Computed values

O_i point defect near the interface of a-HfO2 on a-InGaZn4O7, distance to interface 2 = 4.0 Å, in a-InGaZn4O7, CN(O) = 1 at q = +2, CN(Zn) = 4 at q = -2; r2SCAN (remark: one site in one model; shallow levels aren't counted); q(EF = E_VBM), a-InGaZn4O7: 2 e; stable charge q with the Fermi energy at the amorphous InGaZn4O7 conduction-band edge: -2 e